DFT results

At the r2SCAN level, Ni on the Co site in orthorhombic Al4Cu2CoIr (Cmm2) (on 1 of 4 sublattice sites) shows a substitution energy E$_{sub}$ of 0.09 eV.